Crystal, Space group, System, Theory, Remark, Result
NiTi2O5, Cmcm, (110) surface, r2SCAN+U, -, E_vac − E_VBM 6.81 eV
Tc5W2Ge2, Cmcm, -, DFT-r2SCAN, -, mass density 12.79 g/cm^3; energy relative to competing phases 27 meV/atom; cohesion energy 6.17 eV per atom; DOS(E_F) 0.53 per eV per atom
InKSb3P, Pnma, -, DFT-r2SCAN, with spin-orbit coupling, energy relative to competing phases 61 meV/atom
ordered Ba0.5Sr0.5MgZnP2, P2_1/m, -, r2SCAN+rVV10, -, K_0 60 GPa
CdYLa8, P4/m, -, DFT-r2SCAN, -, highest magnetic moment on any atom 0.34 μ_B; saturation magnetic polarisation J_s 0.00 T; absolute spin polarisation at the Fermi level 0.00 %; energy advantage of parallel spin alignment over the best alternative arrangement -19.3 meV per magnetic atom
ScAlB2O6, R-3, temperature: 300, "Boltzmann equation in PET-MAD, on a structure that the potential relaxed and DFT didn't", -, "fractional contribution of the wave-like channel to κ_ph at T = 300 K from the BTE using a machine-learning potential (MLP) 2.14 %; 4ph share of the total scattering rate of heat-carrying phonons at 300 K (phonon BTE with an ML potential) 3.1 %; phonon mean free path at 50% cumulative lattice thermal conductivity at 300 K (BTE, machine-learning potential) 36.0 nm; lattice contribution to the a-axis thermal conductivity at 300 K (MLFF + BTE) 19.82 W/(m·K); lattice thermal conductivity along the b axis at 300 K from the Boltzmann transport equation with a machine-learning potential 19.82 W/(m·K); lattice thermal conductivity along the c axis at 300 K (BTE, MLIP) 18.82 W/(m·K)"
GaCsTe2, C2/c, -, HSEsol, -, computed minimum vertical gap between the valence and conduction bands 2.41 eV; mass density 4.77 g/cm^3; energy relative to competing phases 28 meV/atom
Nb2TiO3, P4/mmm, -, r2SCAN+U, -, net magnetic moment μ 0.00 μB/atom
WTi2O7, C2/m, -, r2SCAN+U, -, computed minimum vertical gap between the valence and conduction bands 1.43 eV
Mg3N2, R3m, -, DFT-r2SCAN, -, net magnetic moment μ 0.00 μB/atom
orthorhombic ZnSnN2, Pna21, -, r2SCAN+rVV10, -, net magnetic moment μ 0.00 μB/atom
BeZnS2, R3m, -, DFT-HSE06, -, "lattice thermal conductivity along the a axis at 300 K from the Boltzmann transport equation with HSE06 27.92 W/(m·K); κ_ph,b (300 K, HSE06 BTE) 27.92 W/(m·K); κ_L along c at 300 K (HSE06, phonon BTE) 22.39 W/(m·K); HSE06 BTE mean free path Λ_50 at 50% thermal conductivity accumulation at 300 K 140.5 nm; average isotopically pure lattice thermal conductivity at 300 K (BTE, HSE06) 28.04 W/(m·K); proportion of heat-carrying phonon scattering due to 4-phonon interactions at 300 K (Peierls-Boltzmann equation, HSE06 hybrid functional) 6.9 %"
Hf4Sb3Te5, Pmm2, -, DFT-r2SCAN, -, mass density 9.21 g/cm^3; energy relative to competing phases 44 meV/atom; cohesion energy 4.46 eV per atom; DOS(E_F) 0.16 per eV per atom
HgAu3 (10-11), P-3m1, -, DFT-r2SCAN, -, surface energy γ 0.42 J m-2
BaC2O5, Pc, "gap: HSE06, wavelength: 266, thickness: 500", r2SCAN with independent particles and HSE06's gap, -, polarization anisotropy of the absorption onset 0.26 eV; α at λ = 266 nm 0.00 per μm; photovoltaic efficiency limit for an absorber thickness of 500 nm 0.0 %; high-frequency dielectric constant ε_∞ in the independent-particle approximation 2.54; Abbe number (ν_d) 64.7
Fe6GeTe6S2, C222, -, DFT-r2SCAN, -, mass density 5.25 g/cm^3; energy relative to competing phases 18 meV/atom; cohesion energy 3.64 eV per atom